Simulation summary

PBEsol gives VMoSiGe3 [Cm] a calculated electronic band gap of 0.00 eV. DD-r2SCANH+SOC predicts that strontium hexafluorogermanate [Fm-3m] (+2.4% (111) biaxial strain, out-of-plane dimension fixed) has a calculated electronic band gap of 13.29 eV.